{"compound": "thermal ALD of Ru on Ru(10-15) from Ru(PhEt)(chd), then N2H4", "system": "doses: 10 Pa for 2 s then 100 Pa for 10 s, with 5 s purges, PhEt: ethylbenzene, chd: 1,3-cyclohexadiene", "method": "a mean-field microkinetic model on r2SCAN+rVV10//rev-vdW-DF2 (worse than guessing on published processes)", "remark": "this model missed its lab check; every site acts as a step edge in the model; the precursor already loosens a ligand as it lands; the model has no sink for the precursor's carbon, so any that stays limits growth; unlimited, CVD-like growth from an endless supply of gas, with solid C favoured", "net per-cycle Ru growth at 100 °C [atoms/nm²]": 0.15, "net per-cycle Ru growth at 200 °C [atoms/nm²]": 0.67, "net per-cycle Ru growth at 400 °C [atoms/nm²]": 730}
{"compound": "isolated system of one neutral strontium atom and one neutral ruthenium atom", "system": "lowest-lying state found, unrestricted orbitals", "method": "scalar-relativistic r2SCAN", "N↑ − N↓ at 1.8 Å separation": 0.00, "N↑ − N↓ at 2 Å separation": 2, "N↑ − N↓ at 2.2 Å separation": 2}
{"compound": "low-density non-crystalline InGaZnO4 (mass density 5.24 g/cm³)", "system": "O atom (of a hydroxyl; neighbours In at 2.14 Å (which has 6 O), In at 2.17 Å (5 O); H at 0.967 Å; 0.97 Å from the defect) at interstitial H (charge +1; as a hydroxyl; nearest metals In at 2.6 Å, In at 2.7 Å, Ga at 3.0 Å, Ga at 3.1 Å and Zn at 3.1 Å), 1 eV broadening, energies calibrated against the measured ZnO peak", "method": "r2SCAN with a full core hole", "remark": "such values missed their lab check; a learned potential made the glass", "oxygen K-edge XAS onset (0.25 Mb cross-section threshold) [eV]": 532.96, "spectral centroid E_c of the oxygen K-edge absorption in the range 528 to 548 eV [eV]": 539.04, "energy of the 1st of 3 peaks in the oxygen K-edge X-ray absorption spectrum [eV]": 534.8, "photon energy of O K-edge absorption peak 2 of 3 [eV]": 538.6, "energy of the 3rd of 3 peaks in the O K-edge XAS spectrum [eV]": 547.3}
{"compound": "4H-SiC", "space_group": "#186", "system": "point defect Ni(i), M_tot = 2 μ_B at q = +2, M_tot = 1 μ_B at q = +1, metastable state at q = +1", "method": "DD-r2SCAN", "remark": "such values missed their lab check", "vertical optical emission energy, conduction band to defect, charge +2 before capture [eV]": 2.23, "E_opt (vertical), electron photoionization to the conduction band from charge +1 [eV]": 3.34, "vertical luminescence energy for valence-band hole capture, initial defect charge +1 [eV]": 0.16, "vertical valence-band-to-defect transition energy, initial charge +2 [eV]": 1.27}
{"compound": "amorphous 1:4:1 indium-gallium-zinc oxide", "system": "Ga atom (bonded to 5 O; 3.06 Å from the defect) at an O vacancy (charge +2; the missing O was bonded to 1 In and 2 Ga; nearest metals Ga at 2.1 Å, Ga at 2.3 Å, Ga at 2.5 Å, In at 2.9 Å and Ga at 2.9 Å)", "method": "LAK on r2SCAN geometries", "remark": "such values missed their lab check; a learned potential made the glass", "⁷¹Ga quadrupole coupling constant (C_Q) [MHz]": -16.8}
{"compound": "gas-phase dissociative ionization e⁻ + GeH(OMe) → GeH⁺ + OCH3 + 2 e⁻", "method": "B2GP-PLYP-D3(BJ)//ωB97X-D3(BJ)", "remark": "not checked against measurements", "thermodynamic threshold energy at 0 K [eV]": 11.56}
{"compound": "amorphous Ga-Zn oxide (Ga:Zn = 1:2)", "system": "Zn atom (neighbours O at 1.92, 1.93 and 1.93 Å; nearest metal Zn at 2.91 Å; 2.05 Å from the defect) at an O vacancy (charge +1; the missing O was bonded to 4 Zn; nearest metals Zn at 1.8 Å, Zn at 2.0 Å, Zn at 2.1 Å, Ga at 2.9 Å and Zn at 3.0 Å)", "method": "r²SCAN", "remark": "a learned potential made the glass; this form is never the stable one in HSE06", "integrated s spin density within the atom's PAW sphere [electrons]": 0.013, "p-projected spin density integrated over the atomic PAW sphere [electrons]": 0.016, "local d spin magnetization in the PAW sphere [electrons]": 0.006}
{"compound": "dissociation of aqueous [Pb(C3H4N2)(H2O)3]²⁺ into [Pb(C3H4N2)(OH)(H2O)2]⁺ and H⁺", "system": "ligand, in any protonation state: imidazole", "method": "ωB97M-V/C-PCM//B3LYP-D4 with no outer waters and a literature proton hydration energy", "remark": "the same calculation in ωB97M-V/SMD missed its lab check", "pKa value at 25 °C": 1.0}
{"compound": "clean W(110)", "system": "reaction [C5H7O2]* + HfCpCl3 → Cl* + [C5H7O2]Hf(C5H5)Cl2* (HfCpCl3 = trichloro(cyclopentadienyl)hafnium) at a full inhibitor layer of acetylacetone (enol) (bound by Hacac → C5H7O2* + ½ H2; 2.7 per nm²), 1.48 nm² surface unit cell, gas-phase pressure of 10 Pa", "method": "transition-state theory on r2SCAN+rVV10", "remark": "not checked against measurements; from a constrained structure, not a true saddle; with estimated vibrations", "activation energy of the reaction from the adsorbed state, from the local Arrhenius slope at 250 °C [eV]": 1.88, "base-10 logarithm of the Arrhenius A factor for reaction from the adsorbed precursor state in s⁻¹ at 250 °C": 12.2, "log10 of the forward rate constant from the adsorbed state (s⁻¹) at 250 °C": -5.9, "log k_b (base 10, backward reaction, s⁻¹) at 250 °C": 0.6, "log10 of the forward turnover frequency in s⁻¹ at 250 °C, neglecting the reverse reaction": -15.1}
{"compound": "gas-phase electron-impact dissociative ionization FeOBr + e⁻ → Br⁺ + FeO + 2e⁻", "method": "CCSD(T)//ωB97X-D3(BJ)", "remark": "not checked against measurements; some of this molecule's thresholds have a large triples correction", "thermodynamic threshold energy at 0 K [eV]": 15.28}
{"compound": "c-Si", "system": "point defect V(Si), most stable configuration of each charge state", "method": "HSE", "ΔE_form at ε_vol = -1.5% (hydrostatic), q = +2, E_F at VBM [meV]": -48, "ΔE_form at ε_vol = +1.5% (hydrostatic), q = +2, E_F at VBM [meV]": 20, "ΔE_f at -2% biaxial strain in the (001) plane, lowest-energy defect orientation, q = +2, E_F = E_VBM [meV]": 32, "change in defect formation energy at +1% strain under uniaxial stress along [110] for charge state +2, most favorable orientation, Fermi level at the VBM [meV]": 78}
{"compound": "aqueous conversion of [Fe(C3H2O4)2(H2O)2]⁻ (octahedral, sextet, ligand bound by 4 carboxyl O) to [Fe(C3H2O4)2(H2O)3]⁻ (octahedral, sextet, ligand bound by 3 carboxyl O)", "system": "balanced by liquid water; ligand, in any protonation state: malonate", "method": "LC-ωPBE-D3(BJ)/SMD//B3LYP-D4 with no outer waters", "remark": "not checked against measurements", "standard ΔG at 25 °C [kJ mol⁻¹]": 41.4}
{"compound": "rutile GeO2", "space_group": "#136", "system": "point defect Co(Ge), most stable configuration of each charge state", "method": "r²SCAN", "remark": "the supercell may bias an open shell's anisotropy; not checked against measurements", "P_min (q = 0), lowest principal value of the elastic dipole tensor P_ij (P > 0 for expansion) [eV]": -3.6, "intermediate eigenvalue of the elastic dipole tensor in charge state 0 (positive for lattice expansion) [eV]": -2.6, "maximum eigenvalue of the elastic dipole tensor P_ij for q = 0 (positive = expansive) [eV]": -1.3}
{"compound": "SiH2(NHtBu)2 adsorbed on fluorinated β-Ga2O3(010), with 2.9 terminal F and 8.7 bridging F per nm²", "system": "adsorbed without dissociation, 0.49/nm²", "method": "r2SCAN+rVV10", "remark": "the surface is metastable, as it has a lower form; at best metastable, as a reacted form is lower in r2SCAN+rVV10; a bond of the surface opens", "shortest N-Ga bond length between adsorbate and surface [angstrom]": 2.00, "shortest hydrogen bond donated by the adsorbate's N-H group, H···F distance [angstrom]": 1.66, "maximum change in Si–N bond length upon adsorption [angstrom]": 0.135, "maximum change in C–N bond length upon adsorption [angstrom]": 0.080, "maximum change in N–H bond length upon adsorption [angstrom]": 0.033}
{"compound": "OH-terminated amorphous SiO2 (4.1 OH nm⁻²)", "system": "reaction O-H* + HfCpCl3 → O-HfCl3* + CpH (HfCpCl3 = trichloro(cyclopentadienyl)hafnium) at a full inhibitor layer of (dimethylamino)trimethylsilane (bound by SiMe3(NMe2) + H* → SiC3H9* + C2H7N; 2.8 per nm²), less one molecule per cell,, 1.45 nm² surface unit cell, gas-phase pressure of 10 Pa", "method": "transition-state theory on rev-vdW-DF2//r2SCAN+rVV10", "remark": "not checked against measurements; one patch of a glass that a learned potential made; the slab has a lower form; with estimated vibrations", "log10 of the forward rate constant from the adsorbed state (s⁻¹) at 250 °C": -2.0}
{"compound": "polar orthorhombic (Pca2_1) HfO2, Gd on 3.12% of cation sites, Sc on 3.12% of cation sites, compensating O vacancies on 1.56% of O sites", "system": "cell relaxed to zero stress, single Hf30GdScO63 SQS, all units switched together via the tetragonal structure", "method": "r2SCAN+rVV10", "average displacement of the anions with respect to the cations [angstrom]": 0.545, "anion effective charge Z_eff averaged over its displacement [e]": -1.94}
{"compound": "Mo native oxide, modeled as a-MoO3 with 4.1 OH/nm²", "system": "reaction Hacac → acac* + H* (by O-H scission; Hacac = acetylacetone (enol)), lateral cell area: 1.46 nm²", "method": "ωB97M-V//r2SCAN+rVV10", "remark": "not checked against measurements; one patch of a glass that a learned potential made; the product is barely a minimum", "adsorbed-product state energy with respect to the isolated reactants [eV]": -0.60}
{"compound": "the gas-phase dissociative electron attachment e⁻ + CoF(CO)2 → Co(CO)2 + F⁻", "method": "B2GP-PLYP-D3(BJ)//ωB97X-D3(BJ)", "remark": "not checked against measurements; the double hybrid and the other functionals disagree; spin-contaminated", "thermodynamic threshold energy at 0 K [eV]": 0.20}
{"compound": "freestanding (001)-oriented brookite (Pbca) TiO2 film 6 cation layers thick", "system": "top and bottom surfaces each with 2 HCl added per 50 Å², Miller indices of the 9.2 × 5.4 × 5.1 Å cell", "method": "one-shot HSE06 on r2SCAN+rVV10 orbitals and geometries", "remark": "not checked against measurements; sensitive to the arrangement of H; one-shot gaps come out too wide in this compound; the k-mesh can miss a band edge", "electron affinity referenced to the mean vacuum level of the two surfaces [eV]": 4.57, "calculated electronic band gap (counting any surface states) [eV]": 4.26}
{"compound": "gaseous 1,3-diisopropyltriazene (Htriaz)", "system": "C atom (bonded to H, N and 2 C; C-N 1.47 Å, C-C 1.52 Å), free molecule", "method": "r2SCAN on r2SCAN+rVV10 geometries", "initial-state Bader charge of C (no core hole) [e]": 0.35, "Bader charge on core-ionised C, counting the hole's positive charge [e]": -0.76}
{"compound": "gas-phase ligand-exchange reaction Co(CH2CHCH2)(CO)3 + SiH2Cl2 → CoH(CO)3 + SiHCl2CH2CHCH2", "method": "CCSD(T)//ωB97X-D3(BJ)", "remark": "not checked against measurements; a large T1 diagnostic", "H(products) − H(reactants) at 298 K [kJ mol⁻¹]": 85.7}
{"compound": "gaseous GeCl2(CO)⁻", "system": "doublet, anion of: carbonyldichlorogermanium", "method": "ωB97X-D3(BJ)", "Hirshfeld atomic charge of Ge [e]": 0.03, "net charge on each Cl atom from Hirshfeld population analysis [e]": -0.34, "Hirshfeld charge on the CO ligand [e]": -0.35, "Hirshfeld spin population ρ_spin(Ge)": 0.33, "unpaired spin population on each chlorine from Hirshfeld analysis": 0.02, "Hirshfeld spin population of the CO ligand": 0.62}
{"compound": "w-GaN with Be at 6.25% of the metal sites and charge-balancing vacancies at 2.08% of the N sites", "system": "no applied stress, one SQS realization with cell contents Ga45Be3N47, uniformly poled (one domain)", "method": "HSE", "remark": "not checked against measurements", "piezoelectric tensor element e33 [C m⁻²]": 0.76, "piezoelectric tensor element e31 [C m⁻²]": -0.37, "piezoelectric tensor element e15 [C m⁻²]": -0.26, "e31,f [C m⁻²]": -0.56}
{"compound": "H2O adsorbed on bare bixbyite In2O3(111)", "system": "coverage 0.56 per nm², intact", "method": "r2SCAN+rVV10", "shortest O-In bond length between adsorbate and surface [angstrom]": 2.35, "r_min(H···O), hydrogen bond O–H···O with adsorbate as H donor [angstrom]": 1.69, "maximum change in O–H bond length upon adsorption [angstrom]": 0.048}
{"compound": "an isolated pair of neutral Zn and Ru atoms", "system": "lowest electronic state found", "method": "scalar-relativistic r2SCAN", "E(next) − E(lowest) for the electron configurations found at R = 1.8 Å [eV]": 0.56, "E(next) − E(lowest) for the electron configurations found at R = 2 Å [eV]": 0.14, "E(next) − E(lowest) for the electron configurations found at R = 2.2 Å [eV]": 0.20, "E(next) − E(lowest) for the electron configurations found at R = 2.4 Å [eV]": 0.12}
{"compound": "Si40C44H60 model of a-SiC:H at 42 at% H", "system": "one CH4 molecule, most favorable site in one cell, center to nearest glass atom 1.65 Å before insertion, shortest contact after insertion 1.92 Å for H–H", "method": "r2SCAN+rVV10", "remark": "not checked against measurements; the glass is a bond-switching model", "dissolution energy (referenced to the free gas, negative if favorable) [eV]": 0.39, "solution-energy zero-point correction ΔE_ZPE [eV]": 0.12}
{"compound": "Al at the coincidence interface of Ru(0001) with bcc Ta(110)", "system": "one solute atom per 0.76 nm², matched at 6:5 surface cells, rotated by 19.5°, Ta strained by 0.2% and -1.8%", "method": "GGA-PBEsol", "remark": "the same calculation in r2SCAN missed its lab check; an idealized interface, with no sites tried inside the Ta; the conductor would break within itself first", "Rice-Wang ΔW_sep per solute, solute retained on the cleaved Ta surface (< 0 embrittling) [eV]": 0.79}
{"compound": "gaseous AuMe(PMe3)⁺", "system": "doublet, cation of: methyl(trimethylphosphine)gold", "method": "ωB97X-D3(BJ)", "Hirshfeld atomic charge of Au [e]": 0.26, "charge on the methyl ligand from Hirshfeld population analysis [e]": 0.19, "Hirshfeld charge on the trimethylphosphine ligand [e]": 0.55, "Hirshfeld spin population ρ_spin(Au)": 0.23, "Hirshfeld spin on the Me ligand": 0.68, "PMe3 Hirshfeld spin population": 0.09}
{"compound": "reaction Mo((CH3)3CN)* → MoN* + CH3C(CH3)CH3* on Mo/N-terminated β-Mo2N(001)", "method": "harmonic transition-state theory on rev-vdW-DF2", "remark": "this method missed its lab check on barriers; the program warned about an electronic state; the barrier may be too low, as DFT didn't follow the whole path", "lg(k_fwd/s⁻¹) at 200 °C": -2.6, "lg(k_fwd/s⁻¹) at 300 °C": 0.2, "lg(k_fwd/s⁻¹) at 400 °C": 2.2}
{"compound": "gaseous Al(iPr)Cl⁺", "system": "singlet, cation of: chloro(isopropyl)aluminium", "method": "ωB97X-D3(BJ)", "Al–C distance (center to ligand) [angstrom]": 1.944, "aluminum–chlorine distance [angstrom]": 2.015, "C-Al-Cl bond angle [°]": 178}
{"compound": "TiAl3", "space_group": "#139", "system": "point defect Sn(Al), lowest-energy inequivalent site, rich limits bounded by the elemental phases or spontaneous vacancy formation, competing compounds not considered", "method": "optB86b-vdW on r2SCAN geometries", "remark": "not checked against measurements", "dissolution energy of Sn from bulk Sn (Ti-rich) [eV]": -0.18, "dissolution energy of Sn from bulk Sn (Al-rich) [eV]": 0.36}
{"compound": "V_O in a-In-Ga-Zn-O (In:Ga:Zn = 4:2:3)", "system": "O–(1 Ga, 3 Zn) sites, mean value", "method": "r²SCAN", "remark": "a learned potential made the glass; not checked against measurements", "energy relative to the mean O site, charge state +2 [eV]": 0.40}